We ran LDA on a 6H-ZnS(10-10) slab (7.5 Å thick film) and found that its calculated smallest direct gap is 0.949 eV. When bulk ZnS (6H, P63mc) is measured, the band gap is 3.84 eV. When a neutral silicon vacancy (next to 4 Ge) in ordered Ge0.375Si0.625 (space group Amm2) (in the germanium-rich limit, using a cell of 32 atoms) is calculated with PBEsol (remark: doubtful), the defect formation enthalpy ΔHf is 2.4 eV.